First-principles data

We ran r2SCAN+rVV10 on a 6-atom Pd cluster on monolayer 1T-PtSe2 (lowest heaped or upright form) and found that its shortest intracluster Pd–Pd distance is 2.57 angstrom, its d_min(Se_surf) is 2.42 angstrom, its q_B(cluster) is 0.18 e, its m_s of the cluster (Hirshfeld, net) is 0.0 μB and its metal–support adhesion energy of the whole cluster, with the free cluster held in its adsorbed shape (positive if bound) is 6.84 eV.